Calculated properties

RPBE gives the manganese mercury sulfide MnHgS2 (P-4m2, tetragonal) (remark: not the ground state) a net spin moment of 1.25 Bohr magnetons per atom.
LAK gives the V-W compound V2W3 (C2/m, monoclinic) (uniaxial strain ε = +1.2% along [001]) a density of states within about 0.2 eV of the Fermi energy of 0.635 states/eV per atom.
GGA-PBE predicts that the lead strontium titanium oxide PbSrTi2O6 (Pmm2, orthorhombic) has a Hill-averaged shear modulus GH of 39.60 GPa, a Young's modulus (Voigt–Reuss–Hill average) of 97.11 GPa, a VRH Poisson's ratio of 0.226, a longitudinal sound speed in the polycrystalline material of 4.388 km/s and a transverse elastic wave velocity in the polycrystal of 2.611 km/s.
GGA-PBE gives ordered Ge0.3Si0.7 (Imm2, orthorhombic) an effective mass of electrons of 0.26 m_0.
WC gives HfZr3N4 (C2/m) (-3% uniaxial strain along [100]) a density of states within about 0.2 eV of the Fermi energy of 0.314 states/eV per atom.
GW (G0W0 from PBE) predicts that ordered In0.5Sc0.5N (P-4m2, tetragonal) ((001) plane strained biaxially by -0.5%) has a computed smallest direct gap of 2.724 eV.
r²SCAN predicts that an ultrathin sheet of indium telluride InTe (lattice parameters set to InSe values) has a valence band maximum below the vacuum level of 5.25 eV.
PET-OMat-S (machine-learned potential) gives PdNi3Si4 (Pm) (remark: without LO-TO splitting) a highest phonon wavenumber at q = 0 (without LO–TO splitting) of 404 1/cm.